Simulation summary

[r2SCAN+rVV10] ordered TiPtNiIn0.5Al0.5 (space group P-4m2, no. 115), [001] axis strained uniaxially by -1%: DOS within ~0.2 eV of E_F = 0.734 states/eV per atom
[N12] intermetallic Ta2Cu (space group I4/mmm, no. 139), constrained to the Ta2Pt lattice: DOS within ~0.2 eV of E_F = 0.803 states/eV per atom, average Fermi velocity = 4.446 10⁵ m/s
[GW (G0W0@PBEsol)] silver aluminum gallium oxide Ag3AlGa2O6 (space group C2/m, no. 12), [001] axis strained uniaxially by +2%: theoretical direct band gap = 2.220 eV
[PBEsol] As2BIn3N2 (space group Cm, no. 8): bulk modulus B_0 = 90 GPa